Compound & System & Method & Remark & Result \\
\hline
N on O's site near the interface of amorphous HfO2 on amorphous In3GaZn2O8 & 0.5 Å into the amorphous HfO2 from interface 1, at a site bonded to 2 Hf + 1 In + 1 Zn & r²SCAN & one site in one model; one charge is only metastable; includes a wider rearrangement of the stack; not converged with the cell's size; the same calculation in HSE06 missed its lab check & trap energy E$_T$ − E$_V$ for the +3/+2 transition, with respect to the a-In$_3$GaZn$_2$O$_8$ valence band -0.16 eV \\
interstitial O near the interface of amorphous Al2O3 on amorphous In3GaZn2O8 & 2.4 Å into the amorphous In3GaZn2O8 from interface 1, bonded to 2 Ga + 1 O at charge +2, bonded to 2 Ga + 1 Zn at charge -2 & HSE & one site in one model; the glass itself may hold the carrier; the defect moves or rebonds away from this site; not converged with the cell's size; its depth differs with its charge; this method missed its lab check & trap energy E$_T$ − E$_V$ for the 0/-2 transition, with respect to the a-In$_3$GaZn$_2$O$_8$ valence band 1.59 eV; (0/-2) charge transition level below the CBM of amorphous In$_3$GaZn$_2$O$_8$ 0.68 eV; trap energy E$_T$ − E$_V$ for the 0/-2 transition, with respect to the a-Al$_2$O$_3$ valence band 1.43 eV; (0/-2) charge transition level below the CBM of amorphous Al$_2$O$_3$ 4.01 eV \\